crystal & symmetry & method & remark & ΔE$_f$ [eV per atom] \\
\hline
HfTiGe2 & Cmmm & vdW-DF-C09 & - & -0.5 \\
monoclinic Al$_4$PAs$_2$Sb & Pm, monoclinic & DFT-PBEsol & - & -0.4 \\
tetragonal AgCuIn$_2$ & P4mm, tetragonal & DFT (LDA) & - & 0.1 \\
MnCo2 & P-3m1 & DFT-PBEsol & - & 0.0 \\
orthorhombic Hf$_2$ZrC$_3$ & Cmcm, orthorhombic & rev-vdW-DF2 & doubtful: it includes the strain energy of another functional's geometry & -1.1 \\
NdVO3 & Pm-3m & r²SCAN+rVV10 & doubtful: it includes the strain energy of another functional's geometry & -3.3 \\
cubic AgSe$_3$ & Im-3m, cubic & DFT-PBEsol & - & 0.0 \\
GaB2As2P & Amm2 & rVV10 & - & 0.3 \\